Calculations on an O atom (bonded to 4 Zn; 3.41 Å from the defect) at an O vacancy (charge 0; the missing O was bonded to 4 Zn; nearest metals Zn at 1.5 Å, Zn at 1.7 Å, Zn at 2.4 Å, Zn at 2.9 Å and Zn at 3.0 Å) in amorphous Ga-Zn-O with Ga:Zn = 1:5 with LAK on r2SCAN geometries (remark: such values missed their lab check; a learned potential made the glass; includes a lasting rearrangement of the glass) yield a quadrupole coupling C_Q of ¹⁷O of 2.21 MHz. With r2SCAN with a full core hole, we obtain for an O atom (neighbours In at 2.03 Å (which has 5 O), In at 2.04 Å (6 O), In at 2.10 Å (6 O)) in amorphous In-Ga oxide (In:Ga = 1:1) (defect-free, quenched sample 7, 1 eV broadening, energy scale calibrated to ZnO's measured peak) (remark: such values missed their lab check; a learned potential made the glass) an onset of the O K-edge absorption (where the cross-section reaches 0.25 Mb) of 531.70 eV, a centroid of the O K-edge absorption (over 528 to 548 eV) of 538.57 eV, a peak energy of the O K-edge absorption (1st of 2 peaks) of 533.5 eV and a peak energy of the O K-edge absorption (2nd of 2 peaks) of 539.2 eV. Calculations on the etch step (*C)3CH + F(g) → (*C)3C• + HF(g) (F• taking H) on H-terminated diamond(111) with one H per top C atom (A = 0.88 nm² per surface cell) with rev-vdW-DF2//r2SCAN+rVV10 (remark: not checked against measurements) yield a reaction energy (from the separated reactants to the separated products) of -1.77 eV, a reaction energy (from the separated reactants to the adsorbed products, before desorption) of -2.25 eV and a desorption energy of the gaseous product of 0.48 eV. With B2GP-PLYP-D3(BJ)//ωB97X-D3(BJ), we obtain for the gas-phase dissociative ionization e⁻ + LaH(NMe2)2 → La(NMe2)2⁺ + H + 2 e⁻ (remark: not checked against measurements) a thermochemical threshold energy at 0 K of 7.39 eV.